Simulation summary

Within HISS, near-interface V_Al, Si3N4 on the polar faces of Al0.25Ga0.75N (1.4 Å into the Al0.25Ga0.75N from interface 2 (N-face (000-1) Al0.25Ga0.75N against Si3N4), site bonded to 4 N) (remark: one site in one model; shallow levels aren't counted; includes a wider rearrangement of the stack) is found to have a stable defect charge at EF − EV = 0, with EV that of Al0.25Ga0.75N of 3 e and a stable charge state at the CBM of Al0.25Ga0.75N of -3 e.
Within r²SCAN, an N dangling bond (backed by two Ga and one Al) with added F near the interface of SiO2 on the polar faces of Al0.25Ga0.75N (1.1 Å into the Al0.25Ga0.75N from interface 2, the N face, (000-1), of Al0.25Ga0.75N against SiO2) (remark: one site in one model; shallow levels aren't counted; a lower structure may be missing; the passivant doesn't stay bonded at the defect; the defect moves or rebonds away from this site) is found to have a stable defect charge at EF − EV = 0, with EV that of Al0.25Ga0.75N of 0.00 e and a stable charge state at the CBM of Al0.25Ga0.75N of -2 e.